{"formula": "glassy Hf₀.₃₇La₀.₃₁Al₀.₂₅Zr₀.₀₇O₁.₂₀₉N₀.₃₄₁", "xc": "r²SCAN+rVV10", "remark": "a learned potential made the glass", "density (d) [g/cm^3]": 6.857, "Young's modulus E [GPa]": 114, "average coordination number of the cations": 5.76, "mean bond distance [Å]": 2.212, "formation energy per atom [eV per atom]": -3.14}